Simulation summary

At the LAK ΔSCF on r²SCAN geometries level, a Ga atom (neighbours O at 1.81, 1.84, 1.85 and 1.85 Å; nearest metal In at 3.07 Å; 2.44 Å from the defect) at interstitial H (charge +1; as a hydroxyl; nearest metals Ga at 2.4 Å, In at 2.8 Å, Ga at 2.8 Å, In at 3.0 Å and Ga at 3.1 Å) in amorphous In-Ga mixed oxide with a molar In-to-Ga ratio of 1:2 (remark: not checked against measurements; a learned potential made the glass; without the cell's charged background, about 0.2 eV higher per unit of positive charge) shows a Ga 2p core-level binding energy shift relative to the Ga average in the defect-free film of 0.12 eV.

According to PBEsol ΔSCF on r²SCAN geometries, the Ga-F pair (Ga_Ge–F_O) in tetragonal germanium dioxide (charge 0, atom: Ga with 5 O at 1.87 to 1.94 Å and 1 F at 2.07 Å, part of the defect) (remark: such values missed their lab check, which had only other elements) has a Ga 2p core-level shift with respect to Ga_Ge in the -1 charge state of 0.72 eV.

At the PBEsol ΔSCF on HSE06 geometries level, a Ga atom (bonded to 4 O at 1.83 to 1.87 Å; 2.6 Å from the defect's centre; 6.1 Å into the amorphous In3GaZn2O8 from the interface) at an O vacancy (charge 0; 6.8 Å into the amorphous In3GaZn2O8 from the interface) in a stack of amorphous In3GaZn2O8 capped with amorphous Al2O3 (remark: atoms' shifts narrowly missed their lab check; one small model of the interface; includes a wider rearrangement of the stack; atoms move off their sites) shows a Ga 2p core-electron binding energy shift (ΔCEBE), zeroed at the interior average of the amorphous In3GaZn2O8 film without the defect of -0.35 eV, an initial-state term of the Ga 2p XPS chemical shift, measured from the mean peak position within the amorphous In3GaZn2O8 layer of the model without the defect of -0.33 eV and a total minus initial-state Ga 2p BE shift, both measured from the mean line inside the amorphous In3GaZn2O8 with the defect absent of -0.02 eV.

According to LAK ΔSCF on r²SCAN geometries, a Ga atom (with a share of the trapped electrons; neighbours O at 1.83, 1.91 and 1.91 Å; nearest metal Ga at 2.52 Å; 1.5 Å from the defect) at an O vacancy with one H 2.8 Å away (charge -1; as H on metal; the missing O was bonded to 3 Ga; the metals nearest to the vacant site are Ga at 1.5 Å, Ga at 1.6 Å, Ga at 2.5 Å, Zn at 3.3 Å and Zn at 3.7 Å) in amorphous Ga-Zn mixed oxide with a molar Ga-to-Zn ratio of 1:2 (remark: not checked against measurements; a learned potential made the glass; metals trap two of the electrons, and in HSE06 such forms are almost never as stable as charge +1; without the cell's charged background, about 0.2 eV higher per unit of positive charge) has a Ga 2p core-level binding energy shift relative to the Ga average in the defect-free film of -0.40 eV.